{"compound": "TaBSe", "space_group": "R-3m", "system": "sheet, 2 layers", "method": "HSE06+D3(BJ)", "workfunction [eV]": 4.79}
{"compound": "NiCu3", "space_group": "P4/mmm", "system": "(110) surface, 8.8 Å film", "method": "GGA-PBEsol", "workfunction [eV]": 4.85}
{"compound": "(100) tetragonal LaNiP2Rh surface", "space_group": "P4/nmm", "system": "d_slab = 8.1 Å", "method": "HSE", "workfunction [eV]": 3.96}
{"compound": "(110) orthorhombic SeSnTe surface", "space_group": "Pnma", "system": "d_slab = 7.8 Å", "method": "HSE", "workfunction [eV]": 4.90}
{"compound": "monoclinic ordered Hf0.5Zr0.5STe", "space_group": "P2/m", "system": "ultrathin sheet, 1L", "method": "optB88-vdW", "workfunction [eV]": 5.17}
{"compound": "(10-11) rhombohedral Ag2BaGa2Mg2 surface", "space_group": "R-3m", "system": "d_slab = 7.8 Å", "method": "r2SCAN+SOC", "workfunction [eV]": 3.78}
{"compound": "(11-20) rhombohedral Ba2Ga6PdPt surface", "space_group": "R-3m", "system": "d_slab = 13.1 Å", "method": "r2SCAN+SOC", "workfunction [eV]": 3.65}
{"compound": "(100) orthorhombic NiSi surface", "space_group": "Pmmn", "system": "d_slab = 5.9 Å", "method": "LDA", "workfunction [eV]": 4.95, "expt.": "NiSi (Pnma): work function = 4.84 eV (approximate value)"}